According to r²SCAN, Ti2Co12P7 [No. 174] has a volume per atom of 11.0 Å³/atom. According to r²SCAN, Zn4BeS5 [No. 119] has a ρ_calc of 3.87 g/cm^3, an energy above the lowest-energy combination of other phases of 21 meV/atom and a cohesive energy per atom of 3.44 eV atom⁻¹. According to r2SCANh, Be8Cd7ZnSn16P32 [No. 81] has a net spin moment of 0.00 μB/atom. According to GGA-PBEsol, a neutral O monovacancy (V_O) in Cu3Nb2O8 [No. 2] has a net magnetic moment of the vacancy supercell relative to the pristine supercell of 0.05 μ_B.